Computed values

crystal, symmetry, theory, result, experiment
2H-MoSe₂, -, r2SCAN+rVV10, mass density 6.79 g/cm³; formation energy with respect to competing phases -240 meV/atom; crystal binding energy relative to isolated atoms 4.54 eV/atom, "density = 6.9 g/cm³ (2H), cohesive energy = 4.55 eV per atom (heats of formation)"
InLa₃B, "Pm3̄m, cubic", r2SCAN meta-GGA, mass density 5.89 g/cm³; formation energy with respect to competing phases 196 meV/atom; crystal binding energy relative to isolated atoms 4.35 eV/atom; density of states at the Fermi level 1.05 per eV per atom, -